DFT results

At the r²SCAN level, monoclinic GaBiO3 (space group Cm, #8) shows a conduction-band effective mass of 0.38 m₀. According to r²SCAN, PdV2O6 (space group C2/m) has a conduction-band effective mass of 1.82 m₀. At the r²SCAN level, rhombohedral Sn3HfS6Se2 (space group R-3m, #166) shows a conduction-band effective mass of 0.41 m₀. According to PBEsol, tetragonal Y3CuN2S2 (space group P-4m2, #115) has a conduction-band effective mass of 1.98 m₀. At the r²SCAN level, Hf2TaNb5S12 (space group P1) shows a conduction-band effective mass of 0.53 m₀. At the PBEsol level, Cs4SSe (space group R-3m) shows a conduction-band effective mass of 0.33 m₀. According to rVV10, monoclinic Mo2WSTe2Se3 (space group Cm, #8) (remark: doubtful) has a conduction-band effective mass of 0.65 m₀. At the r2SCAN+D3(BJ) level, tetragonal BiLiOSe (space group P4/nmm, #129) shows a conduction-band effective mass of 0.27 m₀. According to HSE06, monoclinic Ca5SrTe6 (space group C2/m, #12) (remark: doubtful) has a conduction-band effective mass of 0.34 m₀. At the r²SCAN level, tetragonal NaSbTe2 (space group P4mm, #99) (remark: doubtful: the gap is so narrow that the bands may be inverted) shows a conduction-band effective mass of 0.08 m₀. At the PBEsol level, trigonal HfLaSbO6 (space group P312, #149) shows a conduction-band effective mass of 0.53 m₀. According to HSE06, tetragonal TaTi2YO8 (space group I-4m2, #119) has a conduction-band effective mass of 1.08 m₀. According to revTPSS, Lu2GaAl2N5 (space group I-4m2) has a conduction-band effective mass of 0.24 m₀. At the mTASK level, rhombohedral Al4InSb3As2 (space group R3m, #160) shows a conduction-band effective mass of 0.16 m₀. At the r²SCAN level, tetragonal Ca2LiPO (space group P4/mmm, #123) shows a conduction-band effective mass of 0.26 m₀. According to LDA, rhombohedral PbSnScLiO6 (space group R3, #146) has a conduction-band effective mass of 0.45 m₀.